Zn$_{2}$CaSe$_{3}$ (Cc) | DD-RSH-CAM with spin-orbit coupling | calculated excess of the least direct gap over the band gap by DD-RSH-CAM 0.00 eV